{"compound": "iridium dioxide (IrO2)", "space_group": "P42/mnm, #136", "system": "rhodium at the iridium position, element-rich limits at μ_i = μ_i(pure element) or where a vacancy formation energy reaches zero, other compounds neglected", "method": "PBEsol on r2SCAN geometries", "remark": "not checked against measurements", "dissolution energy of Rh from bulk Rh (Ir-rich) [eV]": -0.21, "dissolution energy of Rh from bulk Rh (O-rich) [eV]": -2.86}
{"compound": "gas-phase dissociation AsMe2(NEt2) → AsMe(NEt2) + CH3", "method": "B2GP-PLYP-D3(BJ)//ωB97X-D3(BJ)", "remark": "not checked against measurements", "bond dissociation energy (BDE) at 0 K [eV]": 2.50}
{"compound": "amorphous In-Zn oxide (In:Zn = 1:1)", "system": "O atom (neighbours Zn at 1.96 Å (which has 4 O), Zn at 1.98 Å (4 O), In at 2.09 Å (5 O), In at 2.28 Å (6 O)), defect-free, quenched sample 7", "method": "DFT-r2SCAN", "remark": "not checked against measurements; a learned potential made the glass", "initial-state O 1s core-level shift (CLS) from the mean O binding energy in the defect-free film [eV]": 0.34}
{"compound": "clean rhodium (111) surface", "system": "ordered monolayer of the phosphonic acid C12H27O3P (R-PO(OH)2 → RPO3* + H2, R = dodecyl), packing density 3.22 molecules/nm², 1 per supercell", "method": "rev-vdW-DF2", "no. of gauche bonds in tails [per cell]": 0, "mean count of surface attachment bonds [per molecule]": 3, "mean bond length between adsorbate O and surface Rh [Å]": 2.05}
{"compound": "m-zirconium dioxide", "system": "aluminum at the zirconium position adjacent to fluorine at the oxygen position, charge +1, spin 1/2, on the O site with 3 Zr at a mean 2.09 Å, about C1 symmetry, nucleus: F with 2 Zr at 2.22 to 2.23 Å and 1 Al at 2.38 Å, part of the defect, 2.64 Å from the atom with the most spin", "method": "DFT-HSE06", "remark": "a lower, rearranged state exists; in a test radical the isotropic part was over 25% off the all-electron value", "Fermi contact hyperfine constant for ¹⁹F [MHz]": -2.55, "anisotropic ¹⁹F hyperfine constant b (A∥ = a + 2b) [MHz]": 9.52}
{"compound": "amorphous In-Zn-O with In:Zn = 1:2", "system": "O atom (bonded to 4 Zn; 3.04 Å from the defect) at an O vacancy holding one H (charge -1; as H on metal; the missing O was bonded to 4 Zn; nearest metals Zn at 1.8 Å, Zn at 1.8 Å, Zn at 2.0 Å, Zn at 2.1 Å and Zn at 2.9 Å)", "method": "DFT-r2SCAN", "remark": "such values missed their lab check; a learned potential made the glass; it may ionize in a larger cell; metals trap two of the electrons, and in HSE06 such forms are almost never as stable as charge +1", "electric quadrupole coupling constant C_Q of the O-17 nucleus [MHz]": -1.58, "asymmetry η_Q of the quadrupole coupling tensor": 0.40}
{"compound": "Si(100)-(2×1), with one F on each dimer atom", "system": "Si atom (in C2H8NSi; bonded to 2 H and N, and to F of the surface) of reacted SiH3(NMe2) (split into C2H8FNSi (with F from the slab, with no bond to the surface) and H (on Si)), coverage 0.85 per nm²", "method": "r2SCAN ΔSCF on r2SCAN+rVV10 geometries", "remark": "not checked against measurements; other products may be lower", "core-level Si 2p3/2 binding-energy shift (relative to Si bonded to 3 H and N in gaseous SiH3(NMe2)) [eV]": 0.63, "initial-state part of the Si 2p3/2 shift (relative to Si bonded to 3 H and N in gaseous SiH3(NMe2)) [eV]": 1.69, "final-state (screening) part of the Si 2p3/2 shift (relative to Si bonded to 3 H and N in gaseous SiH3(NMe2)) [eV]": -1.06}
{"compound": "hexagonal germania", "system": "fluorine at the oxygen position adjacent to yttrium at the germanium position, charge +1, spin 1/2, about C1 symmetry, nucleus: Ge with 4 O at 1.71 to 1.77 Å, 4.03 Å from the atom with the most spin", "method": "PBEsol on HSE06 geometries", "remark": "the isotropic part lacks core polarization", "a_iso(⁷³Ge) [MHz]": 3.35, "anisotropic ⁷³Ge hyperfine coupling constant b (A∥ = a + 2b) [MHz]": -0.11}
{"compound": "a-SiO2 slab carrying 1.4 free OH per nm² of surface", "system": "etch step (*O)Si(OH)3 + H2O(g) + H2O(g) → *OH + H2O(g) + Si(OH)4(g) (H2O breaking the last Si-O back bond, with a second H2O as the proton's relay; once the site has reacted with 2 H2O), scission of the 1.64 Å bond at the Si with starting Si-O bonds of 1.62, 1.62, 1.63 and 1.64 Å, in-plane cell area 1.45 nm²", "method": "HSE06-D3(BJ)//r2SCAN+rVV10", "remark": "one patch of a glass that a learned potential made; one site of one small amorphous model; the surface is metastable, as it has a lower form", "calculated E_g of the thin slab before reaction, surface states included [eV]": 6.78, "slab valence band maximum (VBM) including surface states, relative to vacuum, before reaction [eV]": -8.89, "vacuum-referenced lowest unoccupied eigenvalue of the slab prior to the step [eV]": -2.11, "calculated band gap of the thin slab at the transition state, including surface states [eV]": 6.70, "calculated electronic band gap of the thin slab model at the end of the step, including surface states, with any evolved gas removed [eV]": 6.78, "top of the slab's occupied states relative to vacuum at the end of the step, with any evolved gas removed [eV]": -8.38}
{"compound": "amorphous oxide with a metal composition of In:Ga:Zn = 2:3:1", "system": "Ga atom (bonded to 4 O; 3.96 Å from the defect) at interstitial H (charge -1; as a hydroxyl; nearest metals Ga at 2.4 Å, Ga at 2.5 Å, In at 2.6 Å, Ga at 2.7 Å and In at 2.9 Å)", "method": "LAK on r2SCAN geometries", "remark": "such values missed their lab check; a learned potential made the glass; it may ionize in a larger cell; metals trap two of the electrons, and in HSE06 such forms are almost never as stable as charge +1", "C_Q (e²qQ/h) of ⁷¹Ga [MHz]": 13.9}
{"compound": "amorphous In-Ga-Zn oxide (In:Ga:Zn = 3:2:1)", "system": "O atom (bonded to 3 In and 1 Ga at 1.97 to 2.22 Å), defect-free, quenched sample 4", "method": "LAK on r2SCAN geometries", "remark": "such values missed their lab check; a learned potential made the glass", "electric quadrupole coupling constant C_Q of the O-17 nucleus [MHz]": 2.28}
{"compound": "one cesium atom on free-standing monolayer 1H-WS2 with oxygen in place of one sulfur of the upper face", "method": "rev-vdW-DF2 on r2SCAN+rVV10 geometries", "remark": "not checked against measurements", "through-layer migration barrier for an atom landing on the upper face, relative to its landing site [eV]": 14.18, "energy barrier for penetration through the sheet from below, measured from the landing site [eV]": 13.69}
{"compound": "HZO (HfZrO4)", "space_group": "Pc, #7", "system": "magnesium at the hafnium position adjacent to strontium at the hafnium position, polar orthorhombic phase, Hf and Zr in alternate (001) planes, charge -1, spin 1/2, about C1 symmetry, nucleus: O with 1 O at 1.33 Å, 1 Mg at 2.04 Å, 1 Sr at 2.42 Å and 1 Zr at 2.50 Å, 1.33 Å from the atom with the most spin", "method": "PBEsol on HSE06 geometries", "remark": "this charge is never the stable one", "¹⁷O isotropic hyperfine coupling constant [MHz]": -19.7, "anisotropic ¹⁷O hyperfine coupling constant b (A∥ = a + 2b) [MHz]": -67.2, "Voronoi spin population of the atom [electrons]": 0.379}
{"compound": "amorphous oxide with a metal composition of In:Ga:Zn = 5:1:3", "system": "H atom (neighbours In at 1.85 Å (which has 4 O), In at 2.03 Å (5 O); nearest O at 2.43 and 2.44 Å) at an O vacancy holding one H (charge -1; as H on metal; the missing O was bonded to 4 In; nearest metals In at 1.8 Å, In at 1.9 Å, In at 2.1 Å, In at 2.8 Å and Ga at 3.7 Å)", "method": "LAK on r2SCAN geometries", "remark": "such values missed their lab check, which had only other elements; a learned potential made the glass; it may ionize in a larger cell; metals trap two of the electrons, and in HSE06 such forms are almost never as stable as charge +1", "²H quadrupole coupling constant C_Q [MHz]": 0.047, "asymmetry η_Q of the quadrupole coupling tensor": 0.50}
{"compound": "amorphous In-Ga-O with In:Ga = 3:1", "system": "O atom (of a hydroxyl; neighbours In at 2.17 Å (which has 6 O), In at 2.20 Å (6 O); H at 0.972 Å; 0.97 Å from the defect) at interstitial H (charge -1; as a hydroxyl; nearest metals In at 2.4 Å, In at 2.6 Å, In at 2.8 Å, In at 2.8 Å and In at 3.5 Å)", "method": "DFT-r2SCAN", "remark": "not checked against measurements; a learned potential made the glass; it may ionize in a larger cell; metals trap two of the electrons, and in HSE06 such forms are almost never as stable as charge +1; includes a lasting rearrangement of the glass; without the cell's charged background, about 0.2 eV higher per unit of positive charge; with the core hole its sign may differ", "initial-state O 1s core-level shift (CLS) from the mean O binding energy in the defect-free film [eV]": 0.71, "initial-state chemical shift of the O 1s XPS binding energy from the same atom's defect-free value [eV]": 0.64}
{"compound": "first intermediate in the aqueous cleavage of the Si-Si bond of SiH2(OH)-SiH3 (a cluster model of silicon) by HF2⁻ with NH4⁺", "system": "3 further explicit waters, etchant at 1 mol/L, its parts already together, associative path; at this point: adduct", "method": "ωB97M-V/SMD//B3LYP-D4", "bond order (Wiberg) of the Si–Si linkage to the departing fragment": 0.96, "q_IAO(central Si) [e]": 0.91, "q_IAO(leaving Si) [e]": 0.32, "Wiberg bond index (WBI) for the new Si-F bond": 0.47}